At the HSE06 level, the (10-11) facet of rhombohedral Al6CuLa2Si4 in R-3m, rhombohedral (slab thickness = 3.6 Å) shows a density of electronic states g(E) within roughly 0.2 eV on either side of the Fermi level of 0.338 states/eV per atom. At the r²SCAN level, a (100) slab of Ti2WHfO8 (approximately 10 Å in thickness, {100}-oriented in the parent tetragonal frame, selenium in place of the outermost oxygen) shows a density of electronic states g(E) within roughly 0.2 eV on either side of the Fermi level of 0.215 states/eV per atom, a spin polarization P close to the Fermi level of 64.01 % and a maximum spin magnetic moment on a single atom of 0.782 μB. According to r²SCAN, the (110) facet of tetragonal ZnNb2Hf2 in I4/mmm, tetragonal (slab thickness = 9.4 Å) has a density of electronic states g(E) within roughly 0.2 eV on either side of the Fermi level of 0.964 states/eV per atom. At the vdW-DF-C09 level, the (001) facet of orthorhombic Ga6Ni5 in Immm, orthorhombic (slab thickness = 11.9 Å) shows a density of electronic states g(E) within roughly 0.2 eV on either side of the Fermi level of 0.457 states/eV per atom. At the r2SCAN+SOC level, the (100) facet of tetragonal TaHfGe in P4/nmm, tetragonal (slab thickness = 9.5 Å) shows a density of electronic states g(E) within roughly 0.2 eV on either side of the Fermi level of 0.773 states/eV per atom. According to r²SCAN, the (100) surface of Rh2PdSn in I4/mmm (8.1 Å film) has a density of electronic states g(E) within roughly 0.2 eV on either side of the Fermi level of 1.137 states/eV per atom. According to HSE06, the (110) facet of tetragonal TaY4N5 in I4, tetragonal (slab thickness = 15.8 Å) has a density of electronic states g(E) within roughly 0.2 eV on either side of the Fermi level of 0.315 states/eV per atom. At the r²SCAN level, BaCuGa2 in Cmcm shows a density of electronic states g(E) within roughly 0.2 eV on either side of the Fermi level of 0.437 states/eV per atom. According to vdW-DF-C09, the (10-11) facet of rhombohedral Ag2Pt3 in R-3m, rhombohedral (slab thickness = 9.6 Å) has a density of electronic states g(E) within roughly 0.2 eV on either side of the Fermi level of 0.988 states/eV per atom. At the HISS level, the (010) facet of monoclinic Ga2Ag7Au2 in C2/m, monoclinic (slab thickness = 8.0 Å) (remark: doubtful) shows a density of electronic states g(E) within roughly 0.2 eV on either side of the Fermi level of 0.279 states/eV per atom. According to r²SCAN, the (0001) facet of hexagonal RhSr3N3 in P6_3/m, hexagonal (slab thickness = 7.9 Å) has a density of electronic states g(E) within roughly 0.2 eV on either side of the Fermi level of 0.802 states/eV per atom. At the vdW-DF3-opt2 level, the (010) facet of monoclinic Cu4Ru2La3 in C2/m, monoclinic (slab thickness = 8.4 Å) shows a density of electronic states g(E) within roughly 0.2 eV on either side of the Fermi level of 0.430 states/eV per atom. According to HSE06, the (010) surface of MnPt5 in Cmmm (11.7 Å film) has a density of electronic states g(E) within roughly 0.2 eV on either side of the Fermi level of 0.531 states/eV per atom, a spin polarization P close to the Fermi level of 1.82 % and a maximum spin magnetic moment on a single atom of 4.287 μB. At the r²SCAN level, the (001) facet of orthorhombic MoSi2 in Pnma, orthorhombic (slab thickness = 16.7 Å) shows a density of electronic states g(E) within roughly 0.2 eV on either side of the Fermi level of 0.163 states/eV per atom. According to HSE06, the (110) facet of tetragonal InNiSc2 in P4/mmm, tetragonal (slab thickness = 11.2 Å) has a density of electronic states g(E) within roughly 0.2 eV on either side of the Fermi level of 0.512 states/eV per atom. At the WC level, the (10-10) facet of trigonal Ni2LaMgAs2 in P-3m1, trigonal (slab thickness = 10.7 Å) shows a density of electronic states g(E) within roughly 0.2 eV on either side of the Fermi level of 0.588 states/eV per atom. At the PBEsol level, the (11-20) facet of rhombohedral Al3Ag5 in R3m, rhombohedral (slab thickness = 4.4 Å) shows a density of electronic states g(E) within roughly 0.2 eV on either side of the Fermi level of 0.474 states/eV per atom. According to SG4, the (10-10) facet of hexagonal NiCoAs in P-62m, hexagonal (slab thickness = 20.8 Å) has a density of electronic states g(E) within roughly 0.2 eV on either side of the Fermi level of 0.841 states/eV per atom. At the rMS-RPBEl level, monoclinic ZnCu3Pt in C2/m, monoclinic shows a density of electronic states g(E) within roughly 0.2 eV on either side of the Fermi level of 0.336 states/eV per atom. According to HSE06, the (10-10) facet of hexagonal CuHf6As2 in P-62m, hexagonal (slab thickness = 6.3 Å) has a density of electronic states g(E) within roughly 0.2 eV on either side of the Fermi level of 0.921 states/eV per atom. According to rev-vdW-DF2, the (001) facet of tetragonal HfY2N3 in I4/mmm, tetragonal (slab thickness = 14.1 Å) has a density of electronic states g(E) within roughly 0.2 eV on either side of the Fermi level of 0.278 states/eV per atom. According to vdW-DF3-opt2, the (100) facet of tetragonal Ni2ScB2C in I4/mmm, tetragonal (slab thickness = 10.0 Å) has a density of electronic states g(E) within roughly 0.2 eV on either side of the Fermi level of 0.519 states/eV per atom. At the LDA level, the (110) facet of tetragonal NiV in P4/mmm, tetragonal (slab thickness = 7.0 Å) shows a density of electronic states g(E) within roughly 0.2 eV on either side of the Fermi level of 1.567 states/eV per atom. At the PBEsol level, the (001) facet of tetragonal SnIn4Mg4 in I4/mmm, tetragonal (slab thickness = 6.6 Å) (remark: doubtful) shows a density of electronic states g(E) within roughly 0.2 eV on either side of the Fermi level of 0.532 states/eV per atom. According to WC, the (11-20) facet of rhombohedral Sn2In2AuSb in R-3m, rhombohedral (slab thickness = 8.1 Å) has a density of electronic states g(E) within roughly 0.2 eV on either side of the Fermi level of 0.574 states/eV per atom. At the HSE06 level, the (110) facet of tetragonal CuTiHf in P4/nmm, tetragonal (slab thickness = 10.8 Å) shows a density of electronic states g(E) within roughly 0.2 eV on either side of the Fermi level of 0.718 states/eV per atom. At the MS0 level, the (101) surface of MgHf2Ir3 in P4/mmm (9.0 Å film) shows a density of electronic states g(E) within roughly 0.2 eV on either side of the Fermi level of 0.490 states/eV per atom. According to HSE06, cubic Sn2Sc6N in Fm-3m, cubic has a density of electronic states g(E) within roughly 0.2 eV on either side of the Fermi level of 0.839 states/eV per atom. At the AM05 level, SrNiCu2 in R3m shows a density of electronic states g(E) within roughly 0.2 eV on either side of the Fermi level of 0.447 states/eV per atom and an average vF of 5.440 10⁵ m/s. At the PBEsol level, the (001) facet of triclinic Au5Pd4Sc in P-1, triclinic (slab thickness = 12.1 Å) shows a density of electronic states g(E) within roughly 0.2 eV on either side of the Fermi level of 0.353 states/eV per atom. At the HSE06 level, the (110) facet of tetragonal NiCoFe3 in P4mm, tetragonal (slab thickness = 3.5 Å) shows a density of electronic states g(E) within roughly 0.2 eV on either side of the Fermi level of 0.308 states/eV per atom and a maximum spin magnetic moment on a single atom of 3.323 μB. At the HSE06 level, monoclinic Ni2Pt2CoMn in P2/m, monoclinic shows a density of electronic states g(E) within roughly 0.2 eV on either side of the Fermi level of 0.243 states/eV per atom, a spin polarization P close to the Fermi level of -22.22 % and a maximum spin magnetic moment on a single atom of 4.034 μB.